Simulation summary

With DFT (r2SCAN), we obtain for triclinic Hf₂VN₄ in P1̄, triclinic (ISPIN = 1) a ρ_calc of 8.81 g/cm3 and a cohesive energy of the solid of 6.75 eV/atom.
Calculations on orthorhombic ScSnSbS₅ in Pnma, orthorhombic with r2SCAN+rVV10 yield a ρ_calc of 3.81 g/cm3, a formation energy with respect to competing phases of 58 meV atom⁻¹ and a cohesive energy of the solid of 4.16 eV/atom.
Calculations on tetragonal Y₂Zn₂Se₅ in I4̄m2, tetragonal with r2SCAN+rVV10 yield a ρ_calc of 5.04 g/cm3, a formation energy with respect to competing phases of 143 meV atom⁻¹, a cohesive energy of the solid of 4.28 eV/atom and an electronic density of states at the Fermi level N(E_F) of 0.20 per eV per atom.
With DFT (r2SCAN), we obtain for monoclinic BaRe₂O₇ in C2/c, monoclinic a ρ_calc of 8.22 g/cm3, a formation energy with respect to competing phases of 70 meV atom⁻¹ and a cohesive energy of the solid of 5.75 eV/atom.
Calculations on ceria (CeO₂) in Fm3̄m, cubic with DFT (r2SCAN) yield a ρ_calc of 7.11 g/cm3, a formation energy with respect to competing phases of -129 meV atom⁻¹ and a cohesive energy of the solid of 6.94 eV/atom. In the lab, it shows a density of 7.3 g/cm³ (given as specific gravity).
With r2SCAN+U, we obtain for Ni3MoO6 in R3 a ρ_calc of 5.96 g/cm3 and a formation energy with respect to competing phases of 66 meV atom⁻¹.
Calculations on tetragonal PbW₂O₆ in P4/mmm, tetragonal (ISPIN = 1) with DFT (r2SCAN) yield a ρ_calc of 9.36 g/cm3, a cohesive energy of the solid of 6.02 eV/atom and an electronic density of states at the Fermi level N(E_F) of 0.259 per eV per atom.
Calculations on tetragonal FeCoAg₂ in P4mm, tetragonal with DFT (r2SCAN) yield a ρ_calc of 9.57 g/cm3, a formation energy with respect to competing phases of 30 meV atom⁻¹ and a cohesive energy of the solid of 3.86 eV/atom.
With DFT (r2SCAN), we obtain for orthorhombic Zr₂Mo₆N₃ in Pmma, orthorhombic a ρ_calc of 8.97 g/cm3, a formation energy with respect to competing phases of 127 meV atom⁻¹, a cohesive energy of the solid of 6.11 eV/atom and an electronic density of states at the Fermi level N(E_F) of 0.41 per eV per atom.
Calculations on hexagonal CmCoGa in P6̄2m, hexagonal with DFT (r2SCAN) yield a ρ_calc of 11.49 g/cm3, a formation energy with respect to competing phases of 99 meV atom⁻¹, a cohesive energy of the solid of 4.08 eV/atom and an electronic density of states at the Fermi level N(E_F) of 0.89 per eV per atom.
With DFT (r2SCAN), we obtain for hexagonal Zr₆MnSb₂ in P6̄2m, hexagonal a ρ_calc of 7.15 g/cm3, a formation energy with respect to competing phases of -10 meV atom⁻¹, a cohesive energy of the solid of 5.27 eV/atom and an electronic density of states at the Fermi level N(E_F) of 0.56 per eV per atom.
With r2SCAN+rVV10, we obtain for VSe2 in Pa-3 a ρ_calc of 5.77 g/cm3 and a formation energy with respect to competing phases of 31 meV atom⁻¹.
With r2SCAN+rVV10, we obtain for orthorhombic TaFe₂As₃ in Pmc2₁, orthorhombic a ρ_calc of 9.46 g/cm3, a cohesive energy of the solid of 4.85 eV/atom and an electronic density of states at the Fermi level N(E_F) of 0.18 per eV per atom.
Calculations on triclinic ThTi₆N₂ in P1, triclinic with DFT (r2SCAN) yield a ρ_calc of 6.50 g/cm3, a formation energy with respect to competing phases of 47 meV atom⁻¹, a cohesive energy of the solid of 5.77 eV/atom and an electronic density of states at the Fermi level N(E_F) of 0.66 per eV per atom.
Calculations on tetragonal Cu₂ScGaS₄ in I4̄, tetragonal with DFT (r2SCAN) yield a ρ_calc of 3.89 g/cm3, a formation energy with respect to competing phases of 85 meV atom⁻¹ and a cohesive energy of the solid of 4.33 eV/atom.
With r2SCAN+rVV10, we obtain for YZr2Te3 in I4/mmm a ρ_calc of 6.52 g/cm3, a formation energy with respect to competing phases of 279 meV atom⁻¹, a cohesive energy of the solid of 4.95 eV/atom and an electronic density of states at the Fermi level N(E_F) of 0.66 per eV per atom.
With r2SCAN+rVV10, we obtain for monoclinic lanthanum diantimonide (LaSb₂) in C2/m, monoclinic (ISPIN = 1) a ρ_calc of 7.09 g/cm3, a cohesive energy of the solid of 4.32 eV/atom and an electronic density of states at the Fermi level N(E_F) of 0.384 per eV per atom.
Calculations on Th2HfO6 in Pbcn with DFT (r2SCAN) yield a ρ_calc of 9.77 g/cm3, a formation energy with respect to competing phases of 40 meV atom⁻¹ and a cohesive energy of the solid of 7.94 eV/atom.